Computed values

gaseous SeH(NMe2), name: (dimethylamido)hydridoselenium by binary-encounter-Bethe (BEB) theory on Hartree-Fock orbitals with an ωB97M-V threshold (remark: not checked against measurements) => total electron-impact ionization cross section at 10 eV 0.250 Å², total electron-impact ionization cross section at 12 eV 0.912 Å², total electron-impact ionization cross section at 15 eV 2.16 Å², total electron-impact ionization cross section at 20 eV 4.76 Å², total electron-impact ionization cross section at 30 eV 8.52 Å², total electron-impact ionization cross section at 50 eV 11.5 Å²
gaseous SiH3(Me-amd), name: (N,N'-dimethylacetamidinato)silane by binary-encounter-Bethe (BEB) theory on Hartree-Fock orbitals with an ωB97M-V threshold (remark: not checked against measurements) => total electron-impact ionization cross section at 10 eV 0.323 Å², total electron-impact ionization cross section at 12 eV 0.814 Å², total electron-impact ionization cross section at 15 eV 2.30 Å², total electron-impact ionization cross section at 20 eV 6.06 Å², total electron-impact ionization cross section at 30 eV 12.0 Å², total electron-impact ionization cross section at 50 eV 16.9 Å²
gaseous GeMe3(NHMe), name: trimethyl(methylamino)germane by binary-encounter-Bethe (BEB) theory on Hartree-Fock orbitals with an ωB97M-V threshold (remark: not checked against measurements) => total electron-impact ionization cross section at 10 eV 0.292 Å², total electron-impact ionization cross section at 12 eV 0.786 Å², total electron-impact ionization cross section at 15 eV 2.15 Å², total electron-impact ionization cross section at 20 eV 6.14 Å², total electron-impact ionization cross section at 30 eV 11.9 Å², total electron-impact ionization cross section at 50 eV 16.6 Å²
gaseous Si(SH)2, name: bis(sulfanyl)silicon by binary-encounter-Bethe (BEB) theory on Hartree-Fock orbitals with an ωB97M-V threshold (remark: not checked against measurements) => total electron-impact ionization cross section at 10 eV 0.231 Å², total electron-impact ionization cross section at 12 eV 1.07 Å², total electron-impact ionization cross section at 15 eV 2.85 Å², total electron-impact ionization cross section at 20 eV 5.78 Å², total electron-impact ionization cross section at 30 eV 9.20 Å², total electron-impact ionization cross section at 50 eV 11.3 Å²
gaseous AsMe2(SMe), name: (methanethiolato)dimethylarsine by binary-encounter-Bethe (BEB) theory on Hartree-Fock orbitals with an ωB97M-V threshold (remark: not checked against measurements) => total electron-impact ionization cross section at 10 eV 0.520 Å², total electron-impact ionization cross section at 12 eV 1.49 Å², total electron-impact ionization cross section at 15 eV 3.37 Å², total electron-impact ionization cross section at 20 eV 7.18 Å², total electron-impact ionization cross section at 30 eV 12.4 Å², total electron-impact ionization cross section at 50 eV 16.2 Å²
gaseous PCl2(NHMe), name: dichloro(methylamino)phosphine by binary-encounter-Bethe (BEB) theory on Hartree-Fock orbitals with an ωB97M-V threshold (remark: not checked against measurements) => total electron-impact ionization cross section at 10 eV 0.0180 Å², total electron-impact ionization cross section at 12 eV 0.414 Å², total electron-impact ionization cross section at 15 eV 1.84 Å², total electron-impact ionization cross section at 20 eV 5.02 Å², total electron-impact ionization cross section at 30 eV 9.59 Å², total electron-impact ionization cross section at 50 eV 13.4 Å²
gaseous V(O)H, name: hydridooxovanadium by binary-encounter-Bethe (BEB) theory on Hartree-Fock orbitals with an ωB97M-V threshold (remark: not checked against measurements; Hartree-Fock's electronic state may differ from DFT's) => total electron-impact ionization cross section at 10 eV 0.143 Å², total electron-impact ionization cross section at 12 eV 0.450 Å², total electron-impact ionization cross section at 15 eV 1.22 Å², total electron-impact ionization cross section at 20 eV 2.52 Å², total electron-impact ionization cross section at 30 eV 4.09 Å², total electron-impact ionization cross section at 50 eV 5.30 Å²
gaseous MeCpH, name: 1-methylcyclopentadiene by binary-encounter-Bethe (BEB) theory on Hartree-Fock orbitals with an ωB97M-V threshold (remark: not checked against measurements) => total electron-impact ionization cross section at 10 eV 0.451 Å², total electron-impact ionization cross section at 12 eV 0.996 Å², total electron-impact ionization cross section at 15 eV 2.15 Å², total electron-impact ionization cross section at 20 eV 5.00 Å², total electron-impact ionization cross section at 30 eV 9.41 Å², total electron-impact ionization cross section at 50 eV 13.1 Å²
gaseous AlCl(OH2), name: aquachloroaluminium by binary-encounter-Bethe (BEB) theory on Hartree-Fock orbitals with an ωB97M-V threshold (remark: not checked against measurements) => total electron-impact ionization cross section at 10 eV 0.536 Å², total electron-impact ionization cross section at 12 eV 1.18 Å², total electron-impact ionization cross section at 15 eV 2.60 Å², total electron-impact ionization cross section at 20 eV 4.70 Å², total electron-impact ionization cross section at 30 eV 7.25 Å², total electron-impact ionization cross section at 50 eV 8.94 Å²
gaseous GeHFCl, name: chlorofluorogermyl radical by binary-encounter-Bethe (BEB) theory on Hartree-Fock orbitals with an ωB97M-V threshold (remark: not checked against measurements) => total electron-impact ionization cross section at 10 eV 0.0298 Å², total electron-impact ionization cross section at 12 eV 0.214 Å², total electron-impact ionization cross section at 15 eV 0.832 Å², total electron-impact ionization cross section at 20 eV 2.38 Å², total electron-impact ionization cross section at 30 eV 4.75 Å², total electron-impact ionization cross section at 50 eV 6.72 Å²
gaseous WSF2, name: difluorosulfidotungsten by binary-encounter-Bethe (BEB) theory on Hartree-Fock orbitals with an ωB97M-V threshold (remark: not checked against measurements; Hartree-Fock's electronic state may differ from DFT's) => total electron-impact ionization cross section at 10 eV 0.162 Å², total electron-impact ionization cross section at 12 eV 0.627 Å², total electron-impact ionization cross section at 15 eV 1.87 Å², total electron-impact ionization cross section at 20 eV 3.70 Å², total electron-impact ionization cross section at 30 eV 6.60 Å², total electron-impact ionization cross section at 50 eV 8.98 Å²
gaseous Sn(SH)4, name: tetrakis(sulfanyl)tin by binary-encounter-Bethe (BEB) theory on Hartree-Fock orbitals with an ωB97M-V threshold (remark: not checked against measurements) => total electron-impact ionization cross section at 10 eV 0.0402 Å², total electron-impact ionization cross section at 12 eV 1.06 Å², total electron-impact ionization cross section at 15 eV 3.82 Å², total electron-impact ionization cross section at 20 eV 8.70 Å², total electron-impact ionization cross section at 30 eV 14.6 Å², total electron-impact ionization cross section at 50 eV 18.5 Å²
gaseous AlMe(NH2)2, name: diamido(methyl)aluminium by binary-encounter-Bethe (BEB) theory on Hartree-Fock orbitals with an ωB97M-V threshold (remark: not checked against measurements) => total electron-impact ionization cross section at 10 eV 0.104 Å², total electron-impact ionization cross section at 12 eV 0.570 Å², total electron-impact ionization cross section at 15 eV 1.68 Å², total electron-impact ionization cross section at 20 eV 4.16 Å², total electron-impact ionization cross section at 30 eV 7.65 Å², total electron-impact ionization cross section at 50 eV 10.5 Å²
gaseous PCl2(SMe), name: dichloro(methanethiolato)phosphine by binary-encounter-Bethe (BEB) theory on Hartree-Fock orbitals with an ωB97M-V threshold (remark: not checked against measurements) => total electron-impact ionization cross section at 10 eV 0.113 Å², total electron-impact ionization cross section at 12 eV 0.845 Å², total electron-impact ionization cross section at 15 eV 2.59 Å², total electron-impact ionization cross section at 20 eV 6.27 Å², total electron-impact ionization cross section at 30 eV 11.3 Å², total electron-impact ionization cross section at 50 eV 15.2 Å²
gaseous Zn(OMe)2, name: dimethoxozinc by binary-encounter-Bethe (BEB) theory on Hartree-Fock orbitals with an ωB97M-V threshold (remark: not checked against measurements) => total electron-impact ionization cross section at 10 eV 0.0214 Å², total electron-impact ionization cross section at 12 eV 0.429 Å², total electron-impact ionization cross section at 15 eV 1.36 Å², total electron-impact ionization cross section at 20 eV 3.44 Å², total electron-impact ionization cross section at 30 eV 6.91 Å², total electron-impact ionization cross section at 50 eV 10.2 Å²
gaseous SnCl2(OH2), name: aquadichlorotin by binary-encounter-Bethe (BEB) theory on Hartree-Fock orbitals with an ωB97M-V threshold (remark: not checked against measurements) => total electron-impact ionization cross section at 10 eV 0.0512 Å², total electron-impact ionization cross section at 12 eV 0.479 Å², total electron-impact ionization cross section at 15 eV 2.20 Å², total electron-impact ionization cross section at 20 eV 5.16 Å², total electron-impact ionization cross section at 30 eV 8.99 Å², total electron-impact ionization cross section at 50 eV 11.9 Å²
gaseous RuS3, name: ruthenium trisulfide by binary-encounter-Bethe (BEB) theory on Hartree-Fock orbitals with an ωB97M-V threshold (remark: not checked against measurements; Hartree-Fock's electronic state may differ from DFT's) => total electron-impact ionization cross section at 10 eV 0.0929 Å², total electron-impact ionization cross section at 12 eV 1.03 Å², total electron-impact ionization cross section at 15 eV 3.24 Å², total electron-impact ionization cross section at 20 eV 6.84 Å², total electron-impact ionization cross section at 30 eV 11.2 Å², total electron-impact ionization cross section at 50 eV 14.3 Å²
gaseous MgH(vinyl), name: hydrido(vinyl)magnesium by binary-encounter-Bethe (BEB) theory on Hartree-Fock orbitals with an ωB97M-V threshold (remark: not checked against measurements) => total electron-impact ionization cross section at 10 eV 0.141 Å², total electron-impact ionization cross section at 12 eV 0.957 Å², total electron-impact ionization cross section at 15 eV 2.36 Å², total electron-impact ionization cross section at 20 eV 4.42 Å², total electron-impact ionization cross section at 30 eV 6.95 Å², total electron-impact ionization cross section at 50 eV 8.55 Å²
gaseous Si(OtBu)2, name: bis(tert-butoxo)silicon by binary-encounter-Bethe (BEB) theory on Hartree-Fock orbitals with an ωB97M-V threshold (remark: not checked against measurements) => total electron-impact ionization cross section at 10 eV 0.340 Å², total electron-impact ionization cross section at 12 eV 0.803 Å², total electron-impact ionization cross section at 15 eV 2.52 Å², total electron-impact ionization cross section at 20 eV 8.00 Å², total electron-impact ionization cross section at 30 eV 16.6 Å², total electron-impact ionization cross section at 50 eV 24.2 Å²
gaseous GeCl3(NMe2), name: trichloro(dimethylamino)germane by binary-encounter-Bethe (BEB) theory on Hartree-Fock orbitals with an ωB97M-V threshold (remark: not checked against measurements) => total electron-impact ionization cross section at 10 eV 0.113 Å², total electron-impact ionization cross section at 12 eV 0.399 Å², total electron-impact ionization cross section at 15 eV 1.83 Å², total electron-impact ionization cross section at 20 eV 6.14 Å², total electron-impact ionization cross section at 30 eV 12.4 Å², total electron-impact ionization cross section at 50 eV 17.8 Å²
gaseous TaCl5(PMe3), name: pentachloro(trimethylphosphine)tantalum by binary-encounter-Bethe (BEB) theory on Hartree-Fock orbitals with an ωB97M-V threshold (remark: not checked against measurements; Hartree-Fock's electronic state may differ from DFT's) => total electron-impact ionization cross section at 10 eV 0.0489 Å², total electron-impact ionization cross section at 12 eV 0.434 Å², total electron-impact ionization cross section at 15 eV 3.10 Å², total electron-impact ionization cross section at 20 eV 10.3 Å², total electron-impact ionization cross section at 30 eV 20.4 Å², total electron-impact ionization cross section at 50 eV 28.6 Å²
gaseous SnMe3(OSiMe3), name: trimethyl(trimethylsiloxo)tin by binary-encounter-Bethe (BEB) theory on Hartree-Fock orbitals with an ωB97M-V threshold (remark: not checked against measurements) => total electron-impact ionization cross section at 10 eV 0.0949 Å², total electron-impact ionization cross section at 12 eV 0.714 Å², total electron-impact ionization cross section at 15 eV 2.54 Å², total electron-impact ionization cross section at 20 eV 8.60 Å², total electron-impact ionization cross section at 30 eV 17.1 Å², total electron-impact ionization cross section at 50 eV 24.1 Å²
gaseous MoO2Cl(NMe2), name: chloro(dimethylamido)dioxomolybdenum by binary-encounter-Bethe (BEB) theory on Hartree-Fock orbitals with an ωB97M-V threshold (remark: not checked against measurements; Hartree-Fock's electronic state may differ from DFT's) => total electron-impact ionization cross section at 10 eV 0.0412 Å², total electron-impact ionization cross section at 12 eV 0.288 Å², total electron-impact ionization cross section at 15 eV 1.16 Å², total electron-impact ionization cross section at 20 eV 4.28 Å², total electron-impact ionization cross section at 30 eV 9.47 Å², total electron-impact ionization cross section at 50 eV 14.3 Å²
gaseous RuOF, name: fluorooxoruthenium by binary-encounter-Bethe (BEB) theory on Hartree-Fock orbitals with an ωB97M-V threshold (remark: not checked against measurements; Hartree-Fock's electronic state may differ from DFT's; a ground state's spin is unsure) => total electron-impact ionization cross section at 10 eV 0.0306 Å², total electron-impact ionization cross section at 12 eV 0.117 Å², total electron-impact ionization cross section at 15 eV 0.574 Å², total electron-impact ionization cross section at 20 eV 1.81 Å², total electron-impact ionization cross section at 30 eV 3.89 Å², total electron-impact ionization cross section at 50 eV 5.88 Å²